rigid-ion Morse (force field) gives cubic barium metatitanate [Pm-3m, no. 221] (-1% uniaxial strain along [111]) an energy relative to the unstrained structure of 1.255 meV atom⁻¹ and a uniaxial stress (tension positive) of -3.138 GPa. PBE gives tetragonal MgMnTe2 [P-4m2, no. 115] (+1.2% uniaxial strain along [001]) a mean transverse normal strain of -0.478 %. r2SCAN predicts that cubic strontium zirconium trioxide has a theoretical electronic band gap of 3.9 eV. PBEsol predicts that trigonal Cs2TiWCl6 [P-3m1, no. 164] has a heat of formation of -1.4 eV atom⁻¹.